formula  case  theory  remark  result
reaction MoCp2Cl2* + Si(CH3)3* → MoCp2Cl* + SiCl(CH3)3* on Mo(110)  -  r2SCAN+rVV10//rev-vdW-DF2  the same calculation in rev-vdW-DF2 missed its lab check; the barrier may be far too high, as the path may not begin at the reactant's lowest pose  Ea relative to separately adsorbed reactants 2.98 eV
reaction Ru(C2H5)Cp(CO)2* + O* → Ru(cyclo[CCHCHCHCH])(C2H5)(CO)2* + OH* on Ru(10-11)  -  rev-vdW-DF2  this method missed its lab check; a lower minimum lies just before the saddle  Ea relative to separately adsorbed reactants 0.71 eV
reaction N₂H₄* + Cl* → NH₂NH* + HCl* on Rh(111) precovered with 4.0 Cl per nm²  in-plane cell area 1.01 nm²  r2SCAN+rVV10//rev-vdW-DF2  the same calculation in rev-vdW-DF2 missed its lab check on clean surfaces' barriers; the slab's lower magnetic state isn't used  Ea relative to separately adsorbed reactants 1.42 eV; change in apparent activation energy relative to the clean surface, both measured from the gas phase 0.06 eV
step from cyclo[CH(O)CH₂CH₂CHCHCH]* and O* (initial state) to cyclo[CCHCH(O)CH₂CH₂CH]* and OH* (final state) on the W(110) facet  -  rev-vdW-DF2  this method missed its lab check  Ea relative to separately adsorbed reactants 1.49 eV
*CH₃OH + *Cl → *CH₃O + *HCl on Ni(111)  -  r2SCAN+rVV10//rev-vdW-DF2  the same calculation in rev-vdW-DF2 missed its lab check  Ea relative to separately adsorbed reactants 1.23 eV
Si₂H₆* + I* -> SiH₃SiH₂* + HI* step on the Si-terminated Mo₃Si(110) slab  -  r2SCAN+rVV10//rev-vdW-DF2  the same calculation in rev-vdW-DF2 missed its lab check; an adsorbate has partly split  Ea relative to separately adsorbed reactants 1.57 eV
the reaction SiCl* + H* → HCl* + Si* on Si-terminated TiSi(210) (axes b < c < a)  -  rev-vdW-DF2  this method missed its lab check; only an estimate, as no saddle converged  Ea relative to separately adsorbed reactants 1.43 eV
reaction of adsorbed Al(CH₃)₂ with adsorbed TiF₄ to give adsorbed Al(CH₃)₂F and adsorbed TiF₃ on Al-terminated γ-TiAl(110)  -  RPBE//rev-vdW-DF2  -  Ea relative to separately adsorbed reactants 0.57 eV